{"formula": "GaSb", "sg": "F-43m", "case": "glide on (111) with slip vector 1/2[1-10], slip between the widely spaced atomic planes (shuffle)", "xc": "HSE06 on r2SCAN geometries", "remark": "not checked against measurements; the cell has little or no gap", "γus (normal and lateral relaxation) [mJ/m²]": 1028}
{"formula": "InN", "sg": "P63mc", "case": "slip by 1/3[2-1-10] on (0001), in the shuffle set", "xc": "PBEsol on r2SCAN geometries", "remark": "not checked against measurements", "unstable stacking-fault energy, relaxed only along the normal [mJ/m²]": 1411}
{"formula": "GaAs", "sg": "F-43m", "case": "glide on (111) with slip vector 1/2[1-10], slip between the widely spaced atomic planes (shuffle)", "xc": "PBEsol on r2SCAN geometries", "remark": "not checked against measurements", "unstable stacking-fault energy, relaxed only along the normal [mJ/m²]": 1150}
{"formula": "GaP", "sg": "F-43m", "case": "slip by 1/2[1-10] on (111), in the shuffle set, with 2×10²⁰ free electrons per cm³", "xc": "DFT (r2SCAN)", "remark": "not checked against measurements", "unstable stacking-fault energy, relaxed only along the normal [mJ/m²]": 1508, "fractional slip displacement at the energy maximum, relaxed only along the plane normal": 0.5, "maximum restoring stress, relaxation along the plane normal only [GPa]": 13.02}
{"formula": "BeO", "sg": "P63mc", "case": "glide on (10-10) with slip vector 1/3[-12-10], slip between atomic layers separated by 1.55 Å", "xc": "HSE06 on r2SCAN geometries", "remark": "not checked against measurements", "unstable stacking-fault energy, relaxed only along the normal [mJ/m²]": 2704}
{"formula": "SiC", "sg": "P63mc", "case": "slip by 1/3[2-1-10] on (0001), 4H polytype, in the shuffle set, under 3% compressive strain along the plane's normal, counting the work against that constant stress", "xc": "DFT (r2SCAN)", "remark": "not checked against measurements", "unstable stacking-fault energy, relaxed only along the normal [mJ/m²]": 4444, "fractional slip displacement at the energy maximum, relaxed only along the plane normal": 0.5, "maximum restoring stress, relaxation along the plane normal only [GPa]": 46.74}
{"formula": "Cd", "sg": "P63/mmc", "case": "glide on (10-10) with slip vector 1/3[-12-10]", "xc": "LDA on r2SCAN geometries", "remark": "not checked against measurements", "unstable stacking-fault energy, relaxed only along the normal [mJ/m²]": 430}
{"formula": "AlSb", "sg": "F-43m", "case": "slip by 1/6[11-2] on (111), in the glide set, with 10×10²⁰ free electrons per cm³", "xc": "DFT (r2SCAN)", "remark": "not checked against measurements", "unstable stacking-fault energy, relaxed only along the normal [mJ/m²]": 1091, "fractional slip displacement at the energy maximum, relaxed only along the plane normal": 0.5, "maximum restoring stress, relaxation along the plane normal only [GPa]": 14.36, "GSFE at full slip (normal relaxation only) [mJ/m²]": 21.2}
{"formula": "IrAl", "sg": "Pm-3m", "case": "slip by 1/2[1-11] on (110), under 2% compressive biaxial strain in the plane", "xc": "LDA on r2SCAN geometries", "remark": "not checked against measurements; the energy rises all the way to the end", "unstable stacking-fault energy, relaxed only along the normal [mJ/m²]": 1223}
{"formula": "PbTe", "sg": "Fm-3m", "case": "glide on (111) with slip vector 1/2[1-10]", "xc": "LDA on r2SCAN geometries", "remark": "not checked against measurements; the crystal is soft or unstable, so it depends on the cell's height", "γus (normal and lateral relaxation) [mJ/m²]": 355}
{"formula": "Re", "sg": "P63/mmc", "case": "glide on (0001) with slip vector 1/3[1-100]", "xc": "RPBE on r2SCAN geometries", "remark": "not checked against measurements", "unstable stacking-fault energy, relaxed only along the normal [mJ/m²]": 660, "GSFE at full slip (normal relaxation only) [mJ/m²]": 200}
{"formula": "InSb", "sg": "F-43m", "case": "glide on (111) with slip vector 1/2[1-10], slip between the widely spaced atomic planes (shuffle)", "xc": "HSE06 on r2SCAN geometries", "remark": "not checked against measurements; the cell has little or no gap", "unstable stacking-fault energy, relaxed only along the normal [mJ/m²]": 778}
{"formula": "CdS", "sg": "F-43m", "case": "glide on (111) with slip vector 1/2[1-10], slip between the widely spaced atomic planes (shuffle)", "xc": "DFT (r2SCAN)", "remark": "not checked against measurements", "unstable stacking-fault energy, relaxed only along the normal [mJ/m²]": 545, "fractional slip displacement at the energy maximum, relaxed only along the plane normal": 0.5, "maximum restoring stress, relaxation along the plane normal only [GPa]": 4.45}
{"formula": "CoAl", "sg": "Pm-3m", "case": "slip by [001] on (110), under 3% tensile strain along the plane's normal, counting the work against that constant stress", "xc": "PBEsol on r2SCAN geometries", "remark": "not checked against measurements", "unstable stacking-fault energy, relaxed only along the normal [mJ/m²]": 1617}
{"formula": "TaC", "sg": "Fm-3m", "case": "glide on (110) with slip vector 1/2[1-10], ε⊥ = −3% (tension positive), energies as enthalpies at the resulting constant normal stress", "xc": "LDA on r2SCAN geometries", "remark": "not checked against measurements", "unstable stacking-fault energy, relaxed only along the normal [mJ/m²]": 2757}
{"formula": "ZnSe", "sg": "F-43m", "case": "glide on (111) with slip vector 1/2[1-10], on the shuffle plane, electron density ne = 10×10²⁰ /cm³ (free carriers)", "xc": "DFT (r2SCAN)", "remark": "not checked against measurements", "γus (normal and lateral relaxation) [mJ/m²]": 579, "fractional slip displacement at the energy maximum, with lateral as well as normal relaxation": 0.5}